We ran DFT (r2SCAN) on AlB2-type LuB2 in P6/mmm (no spin) and found that its density is 9.79 g/cm³, its cohesive energy is 6.34 eV/atom and its states at Fermi level is 0.263 per eV per atom. When LuB2 (AlB2 type, P6/mmm) is measured, the density is 9.76 g/cm³ (calculated from lattice constants). We ran r2SCAN+U on Co1 H1 O2 in Cmc21 (spin-restricted) and found that its density is 4.81 g/cm³. When Co1 H1 O2 (R-3m) is measured, the density is 4.6 g/cm³. When C1 Mn1 Y1 in P42/nnm is calculated with DFT (r2SCAN), the density is 5.20 g/cm³, the cohesive energy is 5.32 eV/atom and the states at Fermi level is 0.541 per eV per atom. When epsilon-Fe2O3 is calculated with r2SCAN+U, the density is 4.97 g/cm³ and the energy above competing phases is 34 meV/atom. Measurements on Fe2O3 (haematite, R-3c) find a density of 5.2 g/cm³. We ran r2SCAN+rVV10 on Cs2 S4 Ta1 Tl1 in P21212 and found that its density is 4.89 g/cm³, its energy above competing phases is 29 meV/atom and its cohesive energy is 4.34 eV/atom. When Ba1 O4 Ra3 Si2 in P21/m (spin-restricted) is calculated with DFT (r2SCAN), the density is 6.43 g/cm³ and the cohesive energy is 5.01 eV/atom. When ordered In0.5Al0.5Te in I4cm is calculated with r2SCAN+rVV10, the density is 5.39 g/cm³, the cohesive energy is 3.31 eV/atom and the states at Fermi level is 0.072 per eV per atom. We ran DFT (r2SCAN) on Rh2 Sn1 Y6 in Immm (spin-restricted) and found that its density is 6.01 g/cm³, its cohesive energy is 4.99 eV/atom and its states at Fermi level is 0.659 per eV per atom. When Gd1 Os2 Si2 in I4/mmm is calculated with DFT-PBE, the density is 11.57 g/cm³, the cohesive energy is 6.62 eV/atom and the states at Fermi level is 0.60 per eV per atom. We ran r2SCAN+rVV10 on Al2 Mg2 N5 Sb1 in P1 and found that its density is 4.05 g/cm³, its energy above competing phases is 31 meV/atom and its cohesive energy is 4.79 eV/atom. We ran DFT (r2SCAN) on Cu2 O4 Y1 in C2/c and found that its density is 6.12 g/cm³, its energy above competing phases is -49 meV/atom and its cohesive energy is 5.23 eV/atom. We ran DFT-PBE on Co1 H5 Zr2 in I4cm and found that its density is 6.05 g/cm³, its energy above competing phases is 53 meV/atom, its cohesive energy is 4.01 eV/atom and its states at Fermi level is 0.34 per eV per atom.